Relaxed structures from a DFT study of Cu on Al's site at the Al core of the 90° Shockley partial in AlAs (F-43m)

They can include metastable forms and reference structures, such as a clean host or a free molecule. Learned potentials proposed many of the starting structures, and made any amorphous part.

The defect in the dipole's cell (Al287As288Cu), relaxed in r2SCAN:
576
Lattice="19.6482 -19.728 0.0167 22.0094 19.728 -0.0284 0 0 16.0645" pbc="T T T"
As 10.992 -10.271 0.022
As 17.981 -10.271 0.007
Al 20.306 -9.453 0.004
As 20.34 -6.989 0.008
As 27.228 -6.995 0.006
Al 22.659 -6.162 0.005
Al 29.538 -6.213 0.026
Al 8.62 -6.146 0.02
As 8.532 -3.696 0.026
As 22.788 -3.696 0.004
As 29.604 -3.745 0.021
Al 18.2 -2.868 0.002
Al 25.11 -2.863 -0.005
As 35.484 2.833 0.006
As 21.187 2.874 -0.002
As 14.403 3.019 -0.003
Al 23.518 3.713 -0.005
Al 16.686 3.763 0.007
As 30.654 6.114 0.038
As 16.755 6.204 0.013
As 23.633 6.171 0.001
Al 12.158 6.991 -0.009
Al 19.051 7.006 0.005
Al 25.963 6.987 0.005
Al 32.993 6.969 0.003
As 12.156 9.43 -0.005
As 26 9.45 0
As 19.071 9.458 0.009
Al 14.458 10.22 0.033
Al 21.371 10.287 -0.002
Al 28.328 10.275 0.01
As 21.333 12.748 -0.009
As 28.303 12.739 -0.008
Al 16.724 13.484 -0.002
Al 23.642 13.574 -0.015
Al 7.927 0.402 0.11
Al 30.637 3.633 0.099
As 14.432 12.667 0.077
Al 31.922 -3.018 0.232
Al 13.974 0.622 0.274
As 32.48 -0.609 0.744
Al 11.668 0.638 1.404
As 34.784 -0.616 1.746
As 12.262 -3.581 1.869
As 28.845 -0.472 1.945
Al 24.358 0.429 1.937
Al 39.353 0.433 1.946
As 10.97 2.956 1.935
As 22.035 19.311 1.939
As 16.995 -16.843 2.002
Al 19.314 -16.019 2
As 19.185 -13.561 2.008
As 26.064 -13.521 1.99
Al 14.485 -12.76 2.016
Al 21.498 -12.743 2.003
As 14.478 -10.277 2.012
As 21.456 -10.281 2.008
As 28.335 -10.265 2.003
Al 23.762 -9.452 2.008
Al 30.651 -9.52 2.015
Al 9.832 -9.409 2.036
Al 16.816 -9.446 2.016
As 30.643 -7.086 2.019
As 16.853 -6.975 2.022
As 23.788 -6.992 2.011
As 9.847 -6.92 2.027
Al 19.192 -6.159 2.017
Al 26.095 -6.181 2.01
Al 12.194 -6.066 1.958
As 5.036 -3.679 2.021
As 19.322 -3.694 2.022
As 26.192 -3.718 2.005
Al 35.153 -3.048 2.017
Al 21.663 -2.86 2.008
Al 28.499 -2.932 2.019
Al 14.702 -2.819 1.994
As 22.004 -0.408 1.989
Al 4.648 0.418 2.04
Al 17.539 0.408 2.042
As 4.229 2.864 1.992
As 17.765 2.87 2.013
As 24.689 2.878 1.994
Al 34.206 3.586 2.018
Al 20.066 3.705 2.013
Al 27.057 3.681 2.004
Al 6.486 3.759 1.962
Al 13.237 3.806 1.984
As 27.14 6.149 2.009
As 34.154 6.081 2.001
As 13.298 6.24 2.014
As 20.178 6.164 2.013
Al 8.708 7.024 1.969
Al 15.606 6.993 2.022
Al 22.486 7 2.011
Al 29.487 6.96 2.05
As 15.615 9.437 2.036
As 29.517 9.444 2.02
As 22.523 9.461 2.008
Al 17.911 10.256 2.018
Al 24.84 10.288 2.007
As 17.873 12.711 2.017
As 24.813 12.752 1.998
Al 20.164 13.551 2
Al 27.136 13.587 2.002
As 20.049 16.012 1.982
Al 22.34 16.853 1.973
Al 32.934 -6.307 2.126
Al 7.362 -2.807 2.06
As 15.268 -0.425 2.079
As 7.01 -0.363 2.213
As 31.769 2.782 2.155
As 32.893 -3.869 2.268
Al 31.078 0.413 2.477
As 11.794 -0.389 3.692
Al 11.196 -2.763 3.934
As 38.136 -0.421 3.9
Al 27.693 0.417 3.901
Al 35.754 0.418 3.879
As 20.446 -16.855 4.016
Al 22.748 -16.027 4.019
As 15.685 -13.564 4.019
As 22.632 -13.57 4.017
Al 18.016 -12.741 4.016
Al 24.929 -12.742 4.015
As 10.996 -10.282 4.035
As 17.983 -10.277 4.019
As 24.884 -10.289 4.017
Al 20.306 -9.457 4.018
Al 27.184 -9.487 4.013
Al 13.319 -9.403 4.016
As 20.341 -6.994 4.02
As 27.183 -7.048 4.019
As 13.338 -6.913 3.999
Al 29.499 -6.338 4.026
Al 22.657 -6.164 4.018
Al 15.697 -6.123 4.032
Al 8.687 -6.016 4.034
As 29.491 -3.917 4.01
As 36.289 -3.77 4.046
As 15.798 -3.655 4.046
As 22.78 -3.701 4.016
As 8.716 -3.501 4.038
Al 3.797 -2.879 4.017
Al 18.18 -2.852 4.031
Al 25.097 -2.876 4.009
As 3.437 -0.429 3.991
As 25.387 -0.419 3.983
Al 1.125 0.419 3.982
Al 20.907 0.421 4.036
As 28.21 2.839 4.035
As 14.325 2.864 3.972
As 21.206 2.874 4.018
As 35.464 2.86 4.004
As 7.564 3.02 3.992
Al 16.621 3.687 4.013
Al 23.534 3.71 4.008
Al 37.811 3.702 3.979
Al 9.861 3.796 3.961
As 16.722 6.147 4.026
As 9.856 6.241 3.966
As 23.648 6.174 4.013
Al 12.154 7.02 4.016
Al 19.024 6.972 4.019
Al 25.977 7 4.015
Al 32.995 6.957 4.018
As 19.055 9.429 4.021
As 12.15 9.458 4.022
As 26.024 9.471 4.012
Al 21.356 10.268 4.016
Al 28.356 10.316 4.02
As 21.317 12.728 4.008
As 28.363 12.801 4.005
Al 16.725 13.5 4.033
Al 23.624 13.555 4.003
As 23.5 16.013 3.987
Al 18.888 16.852 3.98
As 18.565 -0.409 4.095
Al 14.087 0.391 4.054
As 30.65 6.107 4.081
Al 14.465 10.21 4.051
As 14.45 12.646 4.093
Al 30.623 3.626 4.15
Al 31.702 -3.043 4.27
Al 8.043 0.622 4.275
As 31.186 -0.624 4.804
Al 10.358 0.613 5.385
As 28.872 -0.618 5.781
As 34.817 -0.479 5.921
Al 39.306 0.42 5.928
As 10.982 2.943 5.937
As 16.966 -16.852 6.021
Al 19.291 -16.026 6.027
As 19.171 -13.566 6.029
As 26.063 -13.524 6.036
Al 14.52 -12.72 6.03
Al 21.487 -12.748 6.03
As 21.445 -10.287 6.03
As 28.336 -10.266 6.02
As 14.494 -10.249 6.022
Al 23.752 -9.462 6.026
Al 30.646 -9.499 6.046
Al 9.831 -9.408 6.041
Al 16.83 -9.438 6.028
As 16.866 -6.975 6.029
As 23.773 -7.005 6.028
As 9.842 -6.918 6.037
Al 19.201 -6.16 6.03
Al 26.081 -6.211 6.028
Al 12.186 -6.061 6.025
As 26.154 -3.758 6.026
As 5.008 -3.708 6.016
As 19.331 -3.7 6.031
As 12.242 -3.573 6.03
Al 28.464 -3.039 6.008
Al 21.669 -2.865 6.029
Al 35.13 -2.944 6.036
Al 7.32 -2.812 6.024
As 22.014 -0.416 6.045
Al 4.472 0.406 6.037
Al 24.337 0.44 6.014
As 4.219 2.869 6.013
As 17.74 2.863 6.027
As 24.672 2.887 6.025
Al 13.267 3.729 5.986
Al 20.055 3.692 6.022
Al 27.027 3.703 6.021
Al 34.284 3.696 6.048
Al 6.49 3.753 6.028
As 13.291 6.182 6.007
As 20.17 6.154 6.026
As 27.131 6.165 6.03
As 34.204 6.158 6.024
Al 8.711 7.016 5.982
Al 15.593 6.972 6.034
Al 22.482 6.987 6.021
As 22.518 9.449 6.021
As 29.512 9.458 6.034
Al 17.908 10.237 6.03
Al 24.835 10.273 6.019
As 17.877 12.688 6.029
As 24.801 12.734 6.009
Al 20.16 13.551 6.014
Al 27.121 13.566 6.007
As 20.039 16.014 5.994
Al 22.328 16.854 5.993
As 22.003 19.313 5.958
As 30.641 -7.06 6.055
Al 32.944 -6.298 6.112
Al 14.652 -2.793 6.072
As 6.74 -0.417 6.077
Al 17.355 0.418 6.088
Al 29.475 6.981 6.065
As 15.609 9.42 6.056
As 32.912 -3.856 6.197
As 14.968 -0.346 6.212
As 31.949 2.834 6.172
Al 32.601 0.456 6.485
As 10.183 -0.407 7.665
Al 10.823 -2.777 7.938
Al 27.935 0.421 7.917
Al 35.971 0.397 7.886
Al 9.871 3.781 7.936
As 20.449 -16.856 8.035
Al 22.756 -16.031 8.046
As 15.686 -13.557 8.041
As 22.641 -13.567 8.037
Al 18.015 -12.735 8.042
Al 24.931 -12.71 8.039
As 17.981 -10.271 8.041
As 24.9 -10.256 8.035
Al 20.305 -9.452 8.039
Al 27.207 -9.451 8.028
Al 13.324 -9.42 8.036
As 20.34 -6.988 8.042
As 27.228 -6.996 8.037
As 13.359 -6.942 8.02
Al 22.659 -6.162 8.039
Al 8.609 -6.128 8.045
Al 15.712 -6.143 8.04
As 36.281 -3.796 8.025
As 8.512 -3.676 8.044
As 15.834 -3.684 8.044
As 22.788 -3.697 8.038
Al 3.811 -2.869 8.032
Al 18.195 -2.869 8.045
Al 25.11 -2.863 8.028
As 25.55 -0.416 7.959
As 38.276 -0.433 7.973
Al 1.104 0.413 8.03
Al 20.861 0.421 8.034
As 35.482 2.831 8.04
As 7.632 2.865 7.993
As 21.181 2.872 8.038
As 28.242 2.86 8.006
As 14.399 3.004 8.02
Al 23.513 3.711 8.032
Al 37.81 3.708 8.016
Al 16.68 3.752 8.037
As 9.851 6.224 7.98
As 16.751 6.195 8.043
As 23.63 6.168 8.035
Al 12.158 6.99 8.011
Al 19.047 6.999 8.036
Al 25.961 6.985 8.039
Al 32.994 6.969 8.034
As 12.155 9.429 8.023
As 25.998 9.447 8.033
As 19.066 9.451 8.04
Al 21.366 10.279 8.029
Al 28.327 10.274 8.042
As 21.323 12.739 8.023
As 28.299 12.736 8.022
Al 16.723 13.483 8.031
Al 23.63 13.563 8.018
As 23.51 16.021 8.001
Al 18.89 16.829 8.008
As 10.993 -10.272 8.052
Al 29.538 -6.214 8.057
As 29.605 -3.745 8.052
As 3.429 -0.424 8.074
As 18.527 -0.422 8.065
Al 7.883 0.379 8.07
Al 30.638 3.632 8.131
As 30.654 6.113 8.07
Al 14.458 10.219 8.063
As 14.431 12.667 8.109
Al 31.923 -3.018 8.263
Al 13.919 0.613 8.306
As 32.482 -0.61 8.775
Al 11.566 0.647 9.375
As 34.784 -0.616 9.781
As 12.229 -3.546 9.918
As 10.98 2.987 9.935
As 16.991 -16.844 10.042
Al 19.31 -16.019 10.046
As 19.183 -13.56 10.046
As 26.078 -13.545 10.026
Al 21.498 -12.742 10.045
As 14.477 -10.277 10.046
As 21.456 -10.281 10.044
As 28.338 -10.268 10.03
Al 23.762 -9.452 10.045
Al 30.653 -9.521 10.044
As 23.789 -6.993 10.044
As 9.842 -6.92 10.046
Al 26.097 -6.183 10.042
Al 12.181 -6.043 9.997
As 5.02 -3.692 10.044
As 26.195 -3.72 10.036
Al 21.663 -2.863 10.042
Al 14.673 -2.821 10.036
As 28.849 -0.473 9.976
As 22.005 -0.411 10.028
Al 4.675 0.396 10.042
Al 24.359 0.428 9.972
Al 39.34 0.432 10
As 4.268 2.854 10.019
As 24.688 2.876 10.028
Al 6.549 3.724 10.011
Al 27.057 3.68 10.036
Al 13.239 3.823 9.992
As 27.139 6.147 10.042
As 34.154 6.081 10.034
As 20.168 6.157 10.047
As 13.301 6.253 10.038
Al 8.713 7.02 9.989
Al 15.609 6.996 10.049
Al 22.478 6.993 10.044
As 22.516 9.454 10.041
Al 17.912 10.256 10.049
Al 24.834 10.281 10.039
As 17.872 12.71 10.05
As 24.805 12.743 10.029
Al 20.162 13.549 10.034
Al 27.126 13.579 10.03
As 20.045 16.008 10.018
Al 22.335 16.85 10.011
As 22.012 19.306 10.017
Al 14.484 -12.76 10.05
Al 9.831 -9.408 10.062
Al 16.815 -9.448 10.05
As 30.644 -7.085 10.05
As 16.854 -6.978 10.057
Al 19.193 -6.162 10.051
As 19.324 -3.698 10.059
Al 35.153 -3.048 10.051
Al 28.501 -2.933 10.051
Al 7.326 -2.774 10.065
Al 17.456 0.406 10.104
As 17.741 2.863 10.054
Al 34.205 3.586 10.052
Al 20.049 3.697 10.05
Al 29.486 6.958 10.081
As 15.617 9.439 10.067
As 29.515 9.442 10.051
Al 32.935 -6.306 10.158
As 15.148 -0.412 10.169
As 7.025 -0.348 10.207
As 31.769 2.782 10.187
As 32.893 -3.869 10.3
Al 31.08 0.413 10.508
As 11.459 -0.306 11.748
As 38.128 -0.422 11.948
Al 27.697 0.416 11.931
Al 35.749 0.418 11.918
As 20.472 -16.854 12.047
Al 22.783 -16.037 12.04
As 22.645 -13.577 12.048
Al 24.944 -12.75 12.043
As 24.89 -10.295 12.049
Al 27.189 -9.491 12.043
Al 13.315 -9.4 12.046
As 13.333 -6.908 12.027
Al 22.659 -6.165 12.05
As 29.491 -3.918 12.043
As 22.784 -3.704 12.047
As 8.676 -3.547 12.039
Al 3.812 -2.875 12.045
Al 25.101 -2.878 12.041
Al 11.102 -2.75 11.969
As 3.498 -0.423 12.035
As 25.394 -0.422 12.012
Al 1.17 0.421 12.028
As 14.281 2.878 12.006
As 21.198 2.871 12.05
As 35.462 2.86 12.039
As 7.689 2.954 12.003
Al 23.528 3.707 12.04
Al 37.808 3.701 12.015
Al 9.898 3.847 11.961
As 23.643 6.17 12.046
As 9.877 6.278 11.995
Al 12.172 7.038 12.045
Al 25.973 6.995 12.047
Al 32.994 6.958 12.049
As 26.018 9.465 12.044
Al 21.354 10.267 12.049
As 21.319 12.728 12.041
As 28.352 12.788 12.033
Al 23.627 13.558 12.035
As 23.511 16.017 12.02
Al 18.89 16.852 12.016
As 15.684 -13.565 12.052
Al 18.014 -12.742 12.051
As 10.993 -10.28 12.065
As 17.983 -10.279 12.052
Al 20.307 -9.459 12.051
As 27.185 -7.05 12.05
As 20.344 -6.997 12.053
Al 29.5 -6.339 12.058
Al 15.694 -6.124 12.064
Al 8.675 -6.041 12.054
As 36.29 -3.769 12.081
As 15.79 -3.658 12.077
Al 18.173 -2.858 12.063
As 18.544 -0.413 12.121
Al 13.885 0.43 12.111
Al 20.893 0.419 12.065
As 28.212 2.839 12.066
Al 16.596 3.683 12.051
As 16.71 6.143 12.06
As 30.649 6.107 12.113
Al 19.016 6.968 12.053
As 19.052 9.427 12.054
As 12.159 9.472 12.054
Al 14.472 10.217 12.083
Al 28.349 10.307 12.051
As 14.453 12.652 12.126
Al 16.728 13.502 12.066
Cu 7.947 0.636 12.207
Al 30.623 3.626 12.182
Al 31.702 -3.043 12.303
As 31.186 -0.624 12.836
Al 10.162 0.684 13.601
As 28.873 -0.619 13.813
As 14.493 -10.251 14.05
As 5.033 -3.696 14.047
As 12.223 -3.563 14.039
Al 28.464 -3.039 14.04
As 34.81 -0.48 13.956
Al 4.68 0.418 14.004
Al 24.343 0.439 14.039
Al 39.323 0.423 13.962
As 4.285 2.868 14.026
As 10.934 2.98 13.99
Al 6.569 3.731 14.009
Al 13.252 3.724 14.038
As 13.279 6.178 14.046
Al 8.72 7.022 14.015
As 24.809 12.742 14.041
Al 20.164 13.554 14.047
Al 27.132 13.572 14.037
As 20.049 16.018 14.027
Al 22.342 16.857 14.024
As 22.029 19.315 13.991
As 16.976 -16.851 14.051
Al 19.304 -16.028 14.051
As 19.176 -13.568 14.06
As 26.084 -13.54 14.058
Al 21.493 -12.751 14.055
Al 14.518 -12.721 14.06
As 21.448 -10.289 14.06
As 28.341 -10.262 14.054
Al 23.755 -9.462 14.053
Al 30.651 -9.496 14.081
Al 9.831 -9.412 14.073
Al 16.829 -9.441 14.059
As 30.643 -7.058 14.089
As 16.868 -6.978 14.057
As 23.774 -7.006 14.06
As 9.838 -6.923 14.065
Al 32.945 -6.296 14.145
Al 19.203 -6.163 14.06
Al 26.082 -6.213 14.06
Al 12.179 -6.058 14.051
As 26.155 -3.76 14.058
As 19.334 -3.704 14.057
Al 7.367 -2.851 14.054
Al 21.672 -2.868 14.057
Al 35.13 -2.944 14.07
Al 14.637 -2.793 14.097
As 7.039 -0.422 14.075
As 22.022 -0.419 14.061
Al 17.324 0.419 14.101
As 17.728 2.863 14.057
As 24.674 2.886 14.054
Al 20.047 3.692 14.052
Al 27.028 3.703 14.052
Al 34.282 3.697 14.082
As 20.167 6.155 14.058
As 27.131 6.165 14.061
As 34.201 6.16 14.056
Al 15.586 6.968 14.071
Al 22.48 6.989 14.053
Al 29.474 6.98 14.097
As 15.608 9.418 14.089
As 22.519 9.452 14.054
As 29.51 9.456 14.066
Al 17.908 10.236 14.063
Al 24.838 10.278 14.051
As 17.881 12.689 14.062
As 32.911 -3.856 14.231
As 14.913 -0.338 14.207
As 31.948 2.835 14.205
Al 32.597 0.456 14.519
As 10.208 -0.417 15.823
Al 27.934 0.421 15.949
Al 35.971 0.399 15.915
Al 22.776 -16.036 16.046
Al 24.937 -12.709 16.05
As 13.362 -6.949 16.038
Al 10.843 -2.81 15.981
As 3.556 -0.402 16.046
As 25.55 -0.416 15.989
As 38.275 -0.434 15.996
Al 1.181 0.418 16.031
Al 20.876 0.423 16.045
As 28.242 2.86 16.038
Al 37.813 3.709 16.043
Al 9.861 3.8 16.019
As 9.848 6.236 16.028
As 23.534 16.036 16.034
Al 18.892 16.83 16.038
As 20.469 -16.857 16.054
As 15.687 -13.557 16.071
As 22.649 -13.572 16.06
Al 18.016 -12.735 16.069
As 24.902 -10.256 16.062
Al 27.208 -9.45 16.061
Al 13.325 -9.425 16.062
Al 15.713 -6.145 16.064
As 36.283 -3.795 16.056
As 15.839 -3.686 16.058
Al 3.844 -2.861 16.06
As 18.55 -0.423 16.052
As 7.625 2.873 16.051
